AlBNP (P3m1, #156), (11-20) face, 4.7 Å film by WC (remark: doubtful: it includes the strain energy of another functional's geometry) => surface formation energy 1.5 J m-2
TiSi2C3 (P3m1), (11-20) surface, 7.8 Å film by hybrid DFT (HSE06) => electron affinity χ 3.7 eV
Sr₄Pb₄S₄TeSe₃ (R3m, #160) by AM05 (remark: doubtful: it includes the strain energy of another functional's geometry) => formation enthalpy -1.2 eV/atom
Rh₂NiGe (Fm-3m, #225), neutral vacancy on the Ni sublattice, 32-atom cell by DFT (r2SCAN) => mean outward NN displacement Δr around the defect 0.020 angstrom, largest displacement magnitude among host-lattice atoms 0.055 angstrom